DFT results

| crystal | space group | case | method | result |
|---|---|---|---|---|
| ordered K0.5Na0.5LiTe | P4mm | - | r²SCAN | ΔHf -1.2 eV per atom |
| ZrPtAl intermetallic | P-62m | - | HSE06 | ΔHf -1.2 eV per atom |
| Sc2CuPd intermetallic | Fm-3m | - | SCAN | density of states within about 0.2 eV of the Fermi energy 0.642 states/eV per atom; mean magnitude of the group velocity on the Fermi surface 5.601 10⁵ m/s |
| copper chromium sulfide Cu2CrS4 | P-42m | -1% biaxial strain in the (001) plane | SCAN0 | calculated min. direct gap 2.122 eV |